HISS predicts that orthorhombic Ru2CoAl3 [Cmmm, #65] has a density of states within about 0.2 eV of the Fermi level of 0.255 states/eV per atom, a shear modulus (Hill average) of 144.4 GPa, a Young's modulus (Hill average) of 356.6 GPa, a Poisson's ratio (Hill average) of 0.235, a longitudinal speed of sound in a polycrystal of 7.391 km/s and a transverse speed of sound in a polycrystal of 4.352 km/s.
LDA predicts that RhNi2Co3 [P4/mmm] has a density of states within about 0.2 eV of the Fermi level of 1.455 states/eV per atom, a spin polarisation near the Fermi level of -51.22 % and a largest spin moment on one atom of 1.669 μB.
r²SCAN predicts that orthorhombic V2Ni [Fmmm, #69] (+2% biaxial strain in the (010) plane) has a density of states within about 0.2 eV of the Fermi level of 1.005 states/eV per atom, a mean Fermi velocity of 3.373 10⁵ m/s, an energy relative to the unstrained cell of 7.623 meV/atom and a mean in-plane stress, positive in tension of 4.677 GPa.
r2SCAN+D3(BJ)-ATM predicts that hexagonal Mg2PtAl [P63/mmc, #194] has a density of states within about 0.2 eV of the Fermi level of 0.273 states/eV per atom.
LDA gives monoclinic CaBi2 [P21/m, #11] (on the lattice of CaSb2) a density of states within about 0.2 eV of the Fermi level of 0.299 states/eV per atom.
BEEF-vdW predicts that tetragonal VIr2Rh [P4/mmm, #123] (+1% biaxial strain in the (110) plane) has a density of states within about 0.2 eV of the Fermi level of 0.596 states/eV per atom, a mean Fermi velocity of 4.585 10⁵ m/s, an energy relative to the unstrained cell of 5.313 meV/atom and a mean in-plane stress, positive in tension of 6.066 GPa.
SCAN predicts that trigonal In3NPAs [P3m1, #156] (at 2 GPa) has a density of states within about 0.2 eV of the Fermi level of 0.100 states/eV per atom.
PBEsol+SOC gives Sc2SiGe [Amm2] a density of states within about 0.2 eV of the Fermi level of 0.517 states/eV per atom and a mean Fermi velocity of 4.339 10⁵ m/s.